Simulation summary

formula; space group; case; theory; calculated band gap [eV]; experiment
orthorhombic Sc3FeC4; Immm, No. 71; -; r²SCAN; 0.00; band gap = 0 eV (a metal, no gap)
tetragonal Ca5AuZn4; P4/mmm, No. 123; (110) surface, 5.1 Å film; HSE06; 0.00; -
monoclinic SrSbO2Cl; P2_1/m, No. 11; -; HSE06; 4.53; -
tetragonal La2Pd2PAsO2; P4mm, No. 99; -; HSE06; 0.00; -
orthorhombic CsI2Br; Pnma, No. 62; (001) surface, 9.7 Å film; r²SCAN; 2.28; -
cubic MgInBi; F-43m, No. 216; (110) surface, 5.0 Å film; PBEsol; 0.00; -
zincblende ZnPo; -; -; HISS; 0.72; -
InBiTe2; R-3m; (11-20) surface, 9.0 Å film; HSE06; 0.56; -
orthorhombic Au6Ag5Cu; Immm, No. 71; (001) surface, 18.2 Å film; r²SCAN; 0.00; -
ScCoP; Pnma; (010) surface, 5.6 Å film; r²SCAN; 0.00; -
tetragonal Li3AgPb4Te4F4; I-42m, No. 121; -; HSE12; 1.91; -
Pt2PdIn4; R-3m; -; HSE06; 0.00; -
orthorhombic ordered AgTe0.5S0.5; Cmc2_1, No. 36; (100) surface, 11.1 Å film; r2SCAN+rVV10; 0.57; -
trigonal Ru4RhNi; P3m1, No. 156; (11-20) surface, 8.0 Å film; HSE06; 0.00; -
monoclinic AcCN2F; P2_1/m, No. 11; -; HSE06; 4.72; -
tetragonal Pt4Pd5Ge4; I4/m, No. 87; -; HISS; 0.00; -
orthorhombic Ba2SrCaP2O; Immm, No. 71; -; B3PW91; 1.57; -
hexagonal KHBr2; P6_3/mmc, No. 194; (11-20) surface, 12.8 Å film; HSE06; 5.50; -
triclinic MgGa; P-1, No. 2; -; HSE06; 0.00; -
cubic SnC2N4; Pn-3m, No. 224; -; PBEsol; 3.73; -
orthorhombic BaSrMgHgN; Pmmm, No. 47; -; r²SCAN; 0.00; -
monoclinic KLaHf2O6; C2/m, No. 12; -; vdW-DF2; 3.41; -
monoclinic Ti6VFe2Pt3N3; C2/m, No. 12; -; HSE06; 0.00; -
rhombohedral SrI2; R-3m, No. 166; -; evGW0@r2SCAN; 6.22; -